First-principles data

## V$_5$P$_6$ [Cmmm]
r2SCAN results
mass density: 5.029 g/cm³
average nearest-neighbor distance ⟨d$_{NN}$⟩: 2.262 angstrom
a: 4.183 angstrom
lattice parameter b: 22.17 angstrom
lattice parameter c: 3.138 angstrom
average distance from the P site to its first coordination shell: 2.254 angstrom

## AuSi [P6$_3$/mmc]
r2SCAN results
mass density: 10.43 g/cm³
average nearest-neighbor distance ⟨d$_{NN}$⟩: 2.629 angstrom
a: 3.890 angstrom
lattice parameter c: 5.468 angstrom
mean bond length between the Si site and its 6 nearest neighbours: 2.629 angstrom

## HfFeSb [P63mc]
PBEsol results
mass density: 11.31 g/cm³
average nearest-neighbor distance ⟨d$_{NN}$⟩: 2.599 angstrom
a: 4.285 angstrom
lattice parameter c: 6.578 angstrom
mean bond length between the Hf site and its 14 nearest neighbours: 3.038 angstrom

## tetragonal CaSi$_2$
PBEsol results
mass density: 2.662 g/cm³
average nearest-neighbor distance ⟨d$_{NN}$⟩: 2.547 angstrom
a: 4.224 angstrom
lattice parameter c: 13.46 angstrom
mean bond length between the Ca site and its 12 nearest neighbours: 3.154 angstrom
observed: density = 2.58 g/cm³ (α-ThSi2 type, high-pressure high-temperature synthesised form, X-ray diffraction), a = 4.283, c = 13.52 Å (α-ThSi2 type, high-pressure high-temperature synthesised form, X-ray diffraction)

## Bi$_6$Se$_4$S$_2$Te$_3$ [C2/m]
HSE06+D3 results
mass density: 7.338 g/cm³
average nearest-neighbor distance ⟨d$_{NN}$⟩: 2.859 angstrom
a: 7.262 angstrom
lattice parameter b: 12.58 angstrom
lattice parameter c: 10.28 angstrom
interaxial angle β in the conventional cell: 103.5 °

## InPdF$_6$ [P2/c]
r2SCAN results
mass density: 5.030 g/cm³
average nearest-neighbor distance ⟨d$_{NN}$⟩: 2.019 angstrom
a: 5.573 angstrom
lattice parameter b: 5.112 angstrom
lattice parameter c: 7.841 angstrom
interaxial angle β in the conventional cell: 97.71 °

## CoRu$_5$Nb$_2$Ta$_2$ [P$\bar{1}$]
r2SCAN results
mass density: 12.29 g/cm³
average nearest-neighbor distance ⟨d$_{NN}$⟩: 2.606 angstrom
a: 6.811 angstrom
lattice parameter b: 6.812 angstrom
lattice parameter c: 7.414 angstrom

## Co$_2$NiNb [P4/mmm]
PBEsol results
mass density: 9.611 g/cm³
average nearest-neighbor distance ⟨d$_{NN}$⟩: 2.529 angstrom
a: 3.643 angstrom
lattice parameter c: 3.509 angstrom
mean bond length between the Nb site and its 12 nearest neighbours: 2.544 angstrom

## Hg$_2$Pd$_4$Mg$_3$ [P$\bar{3}$m1]
r2SCAN results
mass density: 9.829 g/cm³
average nearest-neighbor distance ⟨d$_{NN}$⟩: 2.727 angstrom
a: 4.553 angstrom
lattice parameter c: 8.467 angstrom
mean bond length between the Hg site and its 14 nearest neighbours: 2.977 angstrom

## AsAlNSb [P3m1]
r2SCAN results
mass density: 4.740 g/cm³
average nearest-neighbor distance ⟨d$_{NN}$⟩: 2.175 angstrom
a: 4.034 angstrom
lattice parameter c: 5.908 angstrom
mean bond length between the As site and its 3 nearest neighbours: 2.342 angstrom

## NpNaKCl$_6$ [Cm]
PBEsol results
mass density: 3.204 g/cm³
average nearest-neighbor distance ⟨d$_{NN}$⟩: 2.658 angstrom
a: 12.30 angstrom
lattice parameter b: 7.292 angstrom
lattice parameter c: 7.079 angstrom
interaxial angle β in the conventional cell: 123.3 °

## ZrAl$_2$PbO$_6$ [Amm2]
HSE06 results
mass density: 6.638 g/cm³
average nearest-neighbor distance ⟨d$_{NN}$⟩: 1.905 angstrom
a: 3.398 angstrom
lattice parameter b: 7.389 angstrom
lattice parameter c: 8.936 angstrom
mean bond length between the Zr site and its 8 nearest neighbours: 2.258 angstrom